Computed values

Ag1 Cu2 Sr1 (R-3m, rhombohedral) was studied in MACE-MPA-0 (machine-learned potential), where its volume equals 22.4 Å³ per atom.